DFT results

compound & system & method & remark & result \\
\hline
a-In-Zn-O (cation ratio In:Zn = 1:3) & O atom (bonded to 4 Zn; 2.84 Å from the defect) at an O vacancy holding one H (charge -1; as H on metal; the missing O was bonded to 2 In and 2 Zn; nearest metals Zn at 1.9 Å, In at 1.9 Å, Zn at 2.1 Å, In at 2.4 Å and Zn at 2.7 Å) & LAK on r2SCAN geometries & such values missed their lab check; a learned potential made the glass; it may ionize in a larger cell; metals trap two of the electrons, and in HSE06 such forms are almost never as stable as charge +1 & ¹⁷O NMR quadrupolar coupling parameter C_Q 3.90 MHz \\
InGaZnO$_{4}$ with an amorphous structure & O atom (bonded to 1 In, 2 Ga and 1 Zn; 2.99 Å from the defect) at an O vacancy holding one H (charge -1; as H on metal; the missing O was bonded to 1 In, 1 Ga and 1 Zn; nearest metals Ga at 1.7 Å, Zn at 1.7 Å, In at 2.4 Å, Ga at 2.6 Å and In at 2.9 Å) & r2SCAN meta-GGA & such values missed their lab check; a learned potential made the glass; it may ionize in a larger cell; metals trap two of the electrons, and in HSE06 such forms are almost never as stable as charge +1 & ¹⁷O NMR quadrupolar coupling parameter C_Q 2.37 MHz; EFG tensor asymmetry 0.84 \\
amorphous oxide with a metal composition of In:Ga:Zn = 5:1:6 & O atom (bonded to 3 In and 1 Zn at 2.00 to 2.28 Å), non-defective cell, melt-quench realization 5 & r2SCAN meta-GGA & such values missed their lab check; a learned potential made the glass; the sign means little, as η is near 1 & ¹⁷O NMR quadrupolar coupling parameter C_Q 1.77 MHz; EFG tensor asymmetry 0.90 \\
a-In-Zn-O (cation ratio In:Zn = 1:2) & O atom (bonded to 1 In and 3 Zn at 1.95 to 2.18 Å), non-defective cell, melt-quench realization 5 & HSE06 on r2SCAN geometries & such values missed their lab check; a learned potential made the glass & ¹⁷O NMR quadrupolar coupling parameter C_Q 1.99 MHz \\